Relaxed structures from a DFT study of Sb substituting for Si at the coincidence interface of tetragonal MoSi2(110) with TiN(001)

They can include metastable forms and reference structures, such as a clean host or a free molecule. Learned potentials proposed many of the starting structures, and made any amorphous part.

A slab (Mo36N48SbSi71Ti48), relaxed in r2SCAN with the first 42 atoms held:
204
Lattice="9.0347 0 0 -2.2909 11.755 0 0 0 33.37" pbc="T T F"
N 0.235 2.967 12.846
N 6.382 5.885 12.843
N 3.549 8.816 12.843
N 0.661 11.734 12.846
Ti 1.741 4.432 12.917
N 0.354 5.9 12.868
N 3.402 5.889 12.88
Ti 1.939 7.334 12.92
Ti -1.043 7.367 12.92
N 0.542 8.801 12.868
N 6.528 8.812 12.88
Ti -0.845 10.269 12.917
Ti 4.832 4.366 12.992
Ti 7.868 4.489 12.969
Ti 2.062 10.212 12.969
Ti 5.098 10.335 12.992
Ti 4.453 1.366 13.128
Ti 7.769 1.58 13.128
N 3.169 2.985 13.073
N 6.285 2.974 13.062
N -2.274 11.716 13.073
N 3.646 11.727 13.062
Ti 4.965 7.35 13.192
Ti 1.593 1.473 13.319
Si 2.808 0.728 15.532
Si 0.379 2.218 15.532
Mo 2.753 3.388 15.46
Mo 7.155 3.435 15.546
Si 0.463 4.778 15.491
Si 2.681 6.053 15.543
Si 7.25 8.648 15.543
Si 0.433 9.923 15.491
Mo -1.858 11.313 15.46
Mo 2.775 11.266 15.546
Si 4.943 4.86 15.604
Si 7.207 6.079 15.554
Si 2.724 8.622 15.554
Si 4.988 9.841 15.604
Si 7.232 0.849 15.675
Si 4.99 2.097 15.675
Mo 0.448 7.35 15.706
Mo 4.965 7.35 15.801
Sb -1.019 7.369 4.499
N 1.594 1.473 6.533
N 1.78 4.402 6.537
N 4.789 4.399 6.542
N 4.951 7.349 6.519
N 2.131 10.3 6.523
N 5.139 10.302 6.546
N 4.609 1.474 6.571
N 7.611 1.47 6.57
N 7.794 4.387 6.564
Ti 0.398 5.835 6.625
Ti 6.329 5.829 6.633
N -1.062 7.348 6.639
N 1.972 7.353 6.561
Ti 6.504 8.85 6.636
Ti 0.589 8.875 6.618
N -0.877 10.312 6.576
Ti 0.005 0.018 6.736
Ti 3.006 0.023 6.716
Ti 0.169 2.922 6.718
Ti 3.198 2.95 6.739
Ti 6.201 2.924 6.739
Ti 3.385 5.894 6.698
Ti 3.546 8.814 6.694
Ti 3.725 11.751 6.744
N 0.358 5.877 8.648
N 0.538 8.822 8.646
N 0 0.008 8.733
N 3.007 0.004 8.706
N 6.018 0.007 8.745
Ti 1.594 1.468 8.715
N 0.179 2.941 8.706
N 3.19 2.936 8.734
N 6.205 2.94 8.742
Ti 1.779 4.411 8.745
Ti 7.797 4.419 8.707
N 3.377 5.88 8.685
N 6.379 5.878 8.662
Ti 1.936 7.342 8.712
Ti -1.053 7.358 8.698
Ti 4.978 7.352 8.667
N 3.551 8.821 8.681
N 6.554 8.821 8.666
Ti -0.891 10.272 8.727
Ti 2.131 10.296 8.721
Ti 4.613 1.475 8.765
Ti 7.609 1.474 8.769
Ti 4.794 4.407 8.754
Ti 5.149 10.296 8.757
Ti 0.013 0.033 10.847
Ti 3.004 0.038 10.817
Ti 0.183 2.909 10.818
Ti 3.173 2.922 10.84
Ti 0.359 5.871 10.791
Ti 3.428 5.914 10.821
Ti 6.373 5.891 10.819
N 1.953 7.343 10.838
N -1.058 7.357 10.813
N 4.968 7.35 10.84
Ti 0.545 8.829 10.789
Ti 3.557 8.806 10.814
Ti 6.503 8.793 10.83
Ti 6.001 0.003 10.869
N 1.594 1.474 10.881
N 4.605 1.479 10.937
N 7.616 1.464 10.94
Ti 6.223 2.933 10.877
N 1.788 4.415 10.853
N 4.79 4.394 10.893
N 7.802 4.411 10.864
N -0.892 10.285 10.851
N 2.129 10.291 10.865
N 5.141 10.306 10.893
Si 6.106 0.143 17.831
Si 1.581 0.162 17.773
Mo 3.839 1.458 17.795
Mo 8.381 1.485 17.795
Si 1.604 2.781 17.77
Si 6.114 2.801 17.829
Si -0.691 4.095 17.78
Si 3.816 4.074 17.78
Mo 1.576 5.36 17.826
Si -0.676 6.699 17.825
Si 1.57 8.002 17.827
Mo -0.683 9.339 17.828
Si 1.585 10.604 17.783
Si 6.113 10.626 17.782
Mo 6.102 5.362 17.857
Si 3.817 6.7 17.871
Si 6.112 8.001 17.873
Mo 3.828 9.338 17.858
Si 2.728 0.819 20.085
Si 7.253 0.826 20.085
Si 0.455 2.123 20.082
Si 4.966 2.115 20.084
Mo 2.717 3.42 20.066
Mo 7.239 3.42 20.074
Si 0.46 4.739 20.077
Si 4.976 4.742 20.084
Si 2.694 6.034 20.096
Si 7.216 6.04 20.098
Mo 0.447 7.352 20.089
Mo 4.964 7.35 20.098
Si 2.714 8.661 20.1
Si 7.236 8.667 20.098
Si 0.431 9.96 20.085
Si 4.953 9.958 20.09
Mo -1.822 11.277 20.07
Mo 2.688 11.277 20.078
Si 1.587 0.16 22.347
Si 6.106 0.157 22.349
Mo 3.849 1.47 22.334
Mo 8.367 1.471 22.331
Si 1.595 2.78 22.339
Si 6.111 2.781 22.341
Si -0.686 4.082 22.341
Si 3.837 4.079 22.339
Mo 1.577 5.384 22.328
Mo 6.103 5.381 22.335
Mo 3.827 9.322 22.342
Si -0.678 6.698 22.362
Si 3.848 6.704 22.373
Si 1.567 7.999 22.354
Si 6.082 8 22.356
Mo -0.692 9.309 22.353
Si 1.574 10.618 22.355
Si 6.09 10.617 22.361
Mo 4.932 7.332 24.546
Si 2.738 0.818 24.633
Si 7.25 0.828 24.621
Si 0.448 2.12 24.613
Si 4.965 2.116 24.624
Mo 2.719 3.419 24.573
Mo 7.23 3.437 24.574
Si 0.462 4.742 24.607
Si 4.989 4.755 24.629
Si 2.698 6.032 24.615
Mo 0.455 7.339 24.583
Si 2.719 8.661 24.644
Si 0.411 9.942 24.647
Mo -1.825 11.284 24.588
Mo 2.69 11.267 24.589
Si 7.194 6.07 24.66
Si 7.213 8.652 24.679
Si 4.958 9.926 24.671
Si 6.113 0.17 26.841
Mo 3.863 1.454 26.781
Mo 8.355 1.514 26.762
Si 1.618 2.794 26.838
Si 6.128 2.856 26.834
Si -0.675 4.089 26.83
Si 3.821 4.064 26.838
Mo 1.599 5.363 26.751
Mo 6.115 5.419 26.806
Si 3.856 6.713 26.819
Mo -0.702 9.292 26.804
Mo 3.84 9.319 26.813
Si 1.588 10.573 26.837
Si 1.549 0.164 26.861
Si -0.622 6.681 26.88
Si 1.564 7.941 26.861
Si 6.101 10.679 26.895

A slab (Mo36N48SbSi71Ti48), relaxed in r2SCAN with the first 42 atoms held:
204
Lattice="9.0347 0 0 -2.2909 11.755 0 0 0 33.37" pbc="T T F"
N 0.235 2.967 12.846
N 6.382 5.885 12.843
N 3.549 8.816 12.843
N 0.661 11.734 12.846
Ti 1.741 4.432 12.917
N 0.354 5.9 12.868
N 3.402 5.889 12.88
Ti 1.939 7.334 12.92
Ti -1.043 7.367 12.92
N 0.542 8.801 12.868
N 6.528 8.812 12.88
Ti -0.845 10.269 12.917
Ti 4.832 4.366 12.992
Ti 7.868 4.489 12.969
Ti 2.062 10.212 12.969
Ti 5.098 10.335 12.992
Ti 4.453 1.366 13.128
Ti 7.769 1.58 13.128
N 3.169 2.985 13.073
N 6.285 2.974 13.062
N -2.274 11.716 13.073
N 3.646 11.727 13.062
Ti 4.965 7.35 13.192
Ti 1.593 1.473 13.319
Si 2.808 0.728 15.532
Si 0.379 2.218 15.532
Mo 2.753 3.388 15.46
Mo 7.155 3.435 15.546
Si 0.463 4.778 15.491
Si 2.681 6.053 15.543
Si 7.25 8.648 15.543
Si 0.433 9.923 15.491
Mo -1.858 11.313 15.46
Mo 2.775 11.266 15.546
Si 4.943 4.86 15.604
Si 7.207 6.079 15.554
Si 2.724 8.622 15.554
Si 4.988 9.841 15.604
Si 7.232 0.849 15.675
Si 4.99 2.097 15.675
Mo 0.448 7.35 15.706
Mo 4.965 7.35 15.801
Sb 4.962 7.348 4.472
N 1.593 1.473 6.54
N 1.778 4.401 6.529
N 7.801 4.399 6.526
N -0.882 10.3 6.529
N 2.129 10.302 6.526
N 4.608 1.473 6.57
N 7.613 1.473 6.57
N 4.787 4.39 6.58
Ti 3.324 5.832 6.629
Ti 6.422 5.839 6.631
N -1.045 7.35 6.551
N 1.941 7.351 6.552
N 4.966 7.351 6.608
Ti 3.508 8.861 6.63
Ti 6.606 8.869 6.631
N 5.143 10.311 6.58
Ti 6.031 0.02 6.738
Ti 9.026 0.019 6.733
Ti 3.196 2.927 6.732
Ti 6.191 2.925 6.738
Ti 0.185 2.951 6.721
Ti 0.364 5.887 6.688
Ti 0.532 8.814 6.689
Ti 0.71 11.75 6.721
N -0.002 0.01 8.733
N 3.004 0.005 8.707
N 6.019 0.006 8.74
Ti 1.594 1.474 8.714
N 0.182 2.94 8.707
N 3.189 2.937 8.733
N 6.202 2.94 8.74
Ti 1.794 4.415 8.739
Ti 4.788 4.42 8.735
Ti 7.789 4.401 8.722
N 0.358 5.878 8.665
N 3.379 5.881 8.663
N 6.378 5.879 8.658
Ti 1.966 7.345 8.707
Ti -1.07 7.356 8.707
Ti 4.966 7.351 8.651
N 0.538 8.823 8.665
N 3.552 8.821 8.658
N 6.552 8.82 8.664
Ti -0.899 10.285 8.739
Ti 2.142 10.3 8.722
Ti 5.142 10.281 8.735
Ti 4.613 1.481 8.77
Ti 7.608 1.464 8.77
Ti 0.007 0.031 10.848
Ti 3.004 0.023 10.812
Ti 0.183 2.923 10.812
Ti 3.179 2.915 10.847
Ti 0.359 5.881 10.781
Ti 3.413 5.9 10.824
Ti 6.379 5.887 10.819
N 1.957 7.345 10.836
N -1.061 7.356 10.836
N 4.965 7.35 10.801
Ti 0.537 8.819 10.781
Ti 3.551 8.814 10.819
Ti 6.518 8.801 10.824
Ti 6.001 0.014 10.879
N 1.593 1.473 10.878
N 4.603 1.476 10.94
N 7.618 1.47 10.939
Ti 6.221 2.931 10.879
N 1.789 4.415 10.854
N 4.792 4.397 10.89
N 7.801 4.412 10.866
N -0.893 10.286 10.854
N 2.13 10.289 10.865
N 5.138 10.304 10.89
Si 6.106 0.143 17.831
Si 1.581 0.163 17.773
Mo 3.839 1.458 17.796
Mo 8.381 1.486 17.796
Si 1.604 2.782 17.77
Si 6.114 2.801 17.829
Si -0.691 4.096 17.78
Si 3.816 4.074 17.78
Mo 1.576 5.361 17.826
Si -0.676 6.699 17.826
Si 1.571 8.002 17.827
Mo -0.682 9.339 17.827
Si 1.586 10.604 17.782
Si 6.113 10.626 17.781
Mo 6.102 5.362 17.857
Si 3.817 6.7 17.872
Si 6.112 8.001 17.873
Mo 3.828 9.338 17.858
Si 2.728 0.819 20.085
Si 7.253 0.826 20.085
Si 0.456 2.123 20.082
Si 4.966 2.115 20.084
Mo 2.717 3.421 20.066
Mo 7.239 3.42 20.074
Si 0.46 4.739 20.077
Si 4.977 4.743 20.084
Si 2.694 6.034 20.096
Si 7.217 6.041 20.098
Mo 0.447 7.352 20.089
Mo 4.965 7.351 20.098
Si 2.714 8.661 20.1
Si 7.237 8.667 20.099
Si 0.432 9.96 20.085
Si 4.954 9.959 20.09
Mo -1.822 11.277 20.07
Mo 2.689 11.278 20.078
Si 1.588 0.16 22.347
Si 6.106 0.157 22.349
Mo 3.85 1.47 22.334
Mo 8.368 1.471 22.331
Si 1.595 2.78 22.339
Si 6.111 2.782 22.341
Si -0.685 4.083 22.341
Si 3.837 4.079 22.339
Mo 1.578 5.384 22.328
Mo 6.103 5.382 22.335
Mo 3.827 9.322 22.342
Si -0.677 6.699 22.362
Si 3.849 6.704 22.373
Si 1.568 8 22.354
Si 6.083 8.001 22.356
Mo -0.692 9.309 22.353
Si 1.574 10.618 22.355
Si 6.091 10.618 22.361
Mo 4.933 7.333 24.546
Si 2.738 0.819 24.633
Si 7.251 0.829 24.621
Si 0.449 2.121 24.613
Si 4.965 2.117 24.624
Mo 2.72 3.42 24.573
Mo 7.231 3.437 24.574
Si 0.462 4.743 24.607
Si 4.99 4.755 24.63
Si 2.699 6.032 24.615
Mo 0.455 7.339 24.583
Si 2.72 8.662 24.644
Si 0.412 9.943 24.647
Mo -1.824 11.285 24.588
Mo 2.691 11.268 24.59
Si 7.195 6.07 24.66
Si 7.214 8.653 24.68
Si 4.959 9.927 24.671
Si 6.114 0.17 26.841
Mo 3.864 1.455 26.782
Mo 8.356 1.515 26.762
Si 1.619 2.795 26.838
Si 6.128 2.856 26.834
Si -0.674 4.09 26.83
Si 3.822 4.065 26.839
Mo 1.6 5.364 26.751
Mo 6.116 5.42 26.806
Si 3.857 6.713 26.819
Mo -0.701 9.293 26.804
Mo 3.841 9.32 26.813
Si 1.589 10.573 26.837
Si 1.55 0.165 26.861
Si -0.621 6.682 26.88
Si 1.565 7.941 26.861
Si 6.101 10.68 26.895
